Computed values

## intermetallic CuBe in Pm-3m, no. 221, fully relaxed (112)[-1-11] shear deformation
DFT (r2SCAN) results
true shear stress τ at γ = 1.4%: 0.67 GPa
true shear stress τ at γ = 3.5%: 1.53 GPa
true shear stress τ at γ = 7%: 2.56 GPa
true shear stress τ at γ = 10.5%: 3.19 GPa
true shear stress τ at γ = 12.2%: 3.31 GPa
true shear stress τ at γ = 14%: 3.44 GPa

## reaction PtF6(g) + 6 CH3CH2I(g) + 3 H2(g) → Pt(s) + 6 C2H4(g) + 6 HF(g) + 6 HI(g)
ωB97M(2) with measured sublimation enthalpies results
remark: the same calculation in ωB97M-V missed its lab check
ΔH_r at 298 K: -4.98 eV

## wurtzite-structure CdS (P6₃mc) with an Br concentration of 1.2×10²¹ cm⁻³, i.e. 6.25% of the S replaced, neutral dopants in a periodic supercell, lattice constants fixed at the undoped r2SCAN+rVV10 values, without SOC
DFT (r2SCAN) results
remark: the same calculation in HSE06 missed its lab check
theoretical band gap change of the undoped host at the same electron concentration in a jellium background: -0.037 eV
optical band gap widening (undoped host, same electron concentration, jellium background): 1.548 eV
electron effective mass from the plasma frequency (undoped host in jellium, same n): 0.507 m₀
intraband plasma frequency of the pure host at equal electron doping with a homogeneous neutralizing background: 1.84 eV

## reaction RuCp2* → Ru(Cp)* + (Cp)* on Ru(10-15) precovered with 8.9 O per nm², simulation cell of 1.69 nm² in the surface plane
rev-vdW-DF2 results
remark: the layer has a lower arrangement that the search missed; the layer rearranges into a higher form than its reference, and a lower one may exist; the search may have missed a lower arrangement of the layer
stretched Ru-C bond length in the TS geometry (bond breaking): 2.83 Å
magnitude of the TS imaginary frequency with the slab atoms held fixed: 53 cm⁻¹
net Bader charge on the adsorbate in the activated complex: -0.04 e
ΔZPE‡ (forward): -0.06 eV

## initially bare GaAs(110), then modified (added Cl: 1.5 per nm²), recoil ejection of Cl from the surface, kick along the outward normal to the Cl atom, which has 1 Cl-Ga bond to the surface and is outermost, 1.35 nm² cell at 0 K
r2SCAN molecular dynamics results
remark: not checked against measurements
est. post-escape outward K.E. of Cl (recoil energy 4.538 eV): 0.12 eV
est. post-escape outward K.E. of Cl (recoil energy 6.009 eV): 1.73 eV

## interface model of monoclinic HfO2(001) on a-SiO2, Hf atom (bonded to 8 O at 2.05 to 2.60 Å; 3.3 Å from the defect's centre; 1.4 Å into the monoclinic HfO2 from the interface) at an O vacancy with added N (charge +2; spin moment 1 μB; 0.3 Å into the amorphous SiO2 from the interface) in a stack
PBEsol ΔSCF on HSE06 geometries results
remark: atoms' shifts narrowly missed their lab check; one small model of the interface; the mean of any spin-split line; includes a wider rearrangement of the stack; atoms move off their sites; the frozen core made Hf's shifts 21% too large in test molecules
Hf 4f core-level shift relative to the same atom in the defect-free structure: 0.69 eV

## Zr-doped 2H-MoS2 (P63/mmc, 12.5% of Mo sites substituted, 2.3×10²¹ cm⁻³), bulk layered compound, periodic impurities in the neutral charge state, lattice vectors from r2SCAN+rVV10 before doping, SOC off
TASK on r2SCAN+rVV10 geometries results
remark: the same calculation in HSE06 missed its lab check
optical effective mass of the undoped host at the same hole concentration in the rigid-band approximation: 1.06 m₀
ħω_p (unscreened, undoped host in the RBA, equal hole density): 2.45 eV

## polar orthorhombic (Pca21) Hf0.5Zr0.5O2 with Y on 3.12% of the cation sites and F on 1.56% of the anion sites, stress-free, one quasi-random Zr16Hf15YO63F cell
DFT (PBEsol) results
one third of the trace of the static dielectric tensor at fixed strain: 24.1
static dielectric constant along the long a axis at fixed strain: 21.1
strain-clamped static dielectric constant ε_bb: 26.4
ε_c at fixed strain (static, polar axis): 24.8

## hydroxylated hexagonal La2O3(0001) (10.0 OH/nm²), surface O atom (bonded to 2 La, and to Ta of the adsorbate; 0.1 Å below the adsorbate-free surface's top heavy atom) beside the adsorbed product of the step O-H* + Ta(NtBu)(NEt2)3 → O-Ta(NtBu)(NEt2)2* + HNEt2, at a coverage of 0.83/nm²
r2SCAN on r2SCAN+rVV10 geometries results
remark: one of several forms of this termination; the surface is metastable, as it has a lower form; the product may have lower forms
initial-state Bader charge of O (no core hole): -1.28 e

## dissociation of adsorbed HCOOH into adsorbed HCO and OH on Ir(111) with 1.9 ethylcyclopentadienyl (EtCp) per nm² already adsorbed, simulation cell of 1.61 nm² in the surface plane
harmonic transition-state theory on r2SCAN+rVV10//rev-vdW-DF2 results
remark: the same calculation in rev-vdW-DF2 missed its lab check on clean surfaces' barriers; any barrier to entering the layer is left out
log10 of the reactive sticking coefficient at 300 °C, neglecting site blocking by the layer: -0.3

## Sc dissolved interstitially in amorphous silicon nitride SiN:H with 20% H, q = +1, midgap Fermi level, mean over the most stable site in each supercell
DD-PBE0 on r2SCAN geometries results
remark: not checked against measurements; the glass is a bond-switching model; the guest binds to a flaw of the glass in some cells
E_sol vs. isolated Sc atom: -5.45 eV

## amorphous GeSe, reaction Ge-Ge + NH3 → Ge-NH2 + H-Ge of one molecule with one Ge-Ge bond, at one 2.47 Å bond picked as typical, with the attacked Ge bonded to 2 Se and 2 Ge, and the leaving Ge to 2 Se and 2 Ge at angles of 91°, 102° and 151° to the bond, in the product
r2SCAN+rVV10 results
remark: a learned potential made the glass
distance d between the Ge at the site of attack and the leaving Ge: 3.49 Å
Ge–N distance (attacked atom to the molecule's N): 1.84 Å
internuclear distance r from the transferred H to the N of the attacking molecule: 2.51 Å
d(Ge_leaving–H_transferred): 1.53 Å

## HfO2 in Pca21, Sc on Hf's site, charge +1, spin 1, about C1 symmetry, nucleus: Hf with 7 O at 2.02 to 2.25 Å, 2.25 Å from the atom with the most spin
r2SCAN on HSE06 geometries results
remark: a lower, rearranged state exists; the electron may be partly the host's own
net unpaired spin inside the atomic Voronoi polyhedron: -0.012 electrons

## interstitial O near the interface of amorphous Al2O3 on bixbyite In2O3(001), 7.5 Å into the bixbyite In2O3 from interface 1, bonded to 1 In + 2 O at charge +2, bonded to 4 In at charge -2
hybrid DFT (HSE06) results
remark: one site in one model; the defect moves or rebonds away from this site; its depth differs with its charge; this method missed its lab check; includes rebonding
1D configuration coordinate offset ΔQ, charge states 0/-2: 17.6 amu^½ Å

## gaseous CoH(iPr-amd), name: (N,N'-diisopropylacetamidinato)hydridocobalt
ωB97M-V//ωB97X-D3(BJ) results
remark: not checked against measurements; the double hybrid and the other functionals disagree
vertical EA: 0.48 eV

## reaction MoCl5(NiPr2)(g) + e⁻ → MoCl4(NiPr2)⁺(g) + Cl(g) + 2e⁻
PBE0-D3(BJ)//ωB97X-D3(BJ) results
remark: not checked against measurements
thermodynamic threshold energy at 0 K: 9.06 eV